DFT results

| Formula | Space group | Case | Method | Average O 1s core-level binding energy (r2SCAN+U with a core hole) [eV] |
|---|---|---|---|---|
| C2 F14 Fe2 O5 Sb2 | P1 | element: O | r²SCAN+U, with a core hole and no reference | 530.18 |